First-principles data

Formula; Case; Theory; Remark; n-type Schottky barrier shift at the top interface with respect to the stoichiometric case [eV]
shorted MFM stack of RuAl(110)/o-Hf0.5Zr0.5O2(001) (Pca21)/RuAl(110); 8 cation planes, ordered alloy, strained CsCl-type RuAl (film lattice), abrupt monodomain, P vs cubic fluorite, +1/2 O per outermost cation at the top interface, P toward the top interface; r²SCAN+rVV10; not checked against measurements; -0.04